Calculations on BaRhSbF in #129 with r2SCAN meta-GGA yield a D_calc of 6.88 g/cm3, an E_coh per atom of 4.81 eV per atom and a DOS at the Fermi level of 0.354 per eV per atom.

With r²SCAN+U, we obtain for Li3Mn2OsO6 in #12 a net spin moment of 0.58 μB per atom.